Computed values

monoclinic HfO2 (P21/c), Si on Hf's site next to interstitial F, charge -1
functional: DFT-r2SCAN
Bader charge on a single O atom at 3.7 Å from the defect centre, the lower of 2 distinct values there: -1.36 e
net Bader charge of one oxygen atom located 3.7 Å from the center of the defect, for the higher-valued of 2 kinds of site there: -1.28 e
Bader partial charge q on one oxygen atom lying 4.4 Å from the defect center: -1.28 e

amorphous Al2O3 with 7.2 F per nm², O atom (bonded to C) of intact adsorbed CO, coverage 0.90 per nm²
functional: r2SCAN on r2SCAN+rVV10 geometries
remark: one small patch, and a learned potential made the glass; the surface is metastable, as it has a lower form; less sure, as electrons probably drifted into a level that the hole pulls down
final-state partial charge on O from Bader analysis, including the charge of the core hole: -0.57 e
adsorbate Bader electron gain in the core-hole state (overstates charge transfer): 0.46

α-cristobalite SiO2(101) with 4.9 Q³ silanols/nm², surface O atom (bonded to Si, and to V of the adsorbate; 0.1 Å above the adsorbate-free surface's top heavy atom) beside the adsorbed product of the step O-H* + VOCl3 → O-VOCl2* + HCl, adsorbed at an areal density of 0.61/nm²
functional: r2SCAN on r2SCAN+rVV10 geometries
remark: the product may have lower forms
ground-state q_Bader(O): -1.25 e
final-state partial charge on O from Bader analysis, including the charge of the core hole: -0.77 e